SevenNet-l3i5 (machine-learned potential) run on wurtzite indium nitride [#186], biaxially strained by +1% in the (0001) plane finished: E(ε) − E(0) = 2.289 meV/atom, average of the two in-plane principal stresses (tension taken as positive) = 2.245 GPa
r2SCAN run on ordered Zn0.5Cd0.5Sc2O4 [#216] finished: hole conductivity effective mass (directional harmonic mean) = 0.992 m_e